r2SCAN run on Mo substituting for Al at the Σ5 (310)[001] symmetric tilt grain boundary in RhAl with the CsCl structure, substituting for Al 1.3 Å from the boundary plane, one solute atom per 0.84 nm² (remark: not checked against measurements) finished: segregation energy from a substitutional site in bulk RhAl (negative if bound) = -0.60 eV
scalar-relativistic MP2 run on an isolated pair of neutral Ti and Rb atoms, lowest electronic state found, relative to the separate atoms (remark: not checked against measurements; less sure, as one determinant describes the pair poorly) finished: interaction energy (2.2 Å apart) = 1.937 eV, interaction energy (2.4 Å apart) = 1.213 eV, interaction energy (2.6 Å apart) = 0.789 eV, interaction energy (2.8 Å apart) = 0.512 eV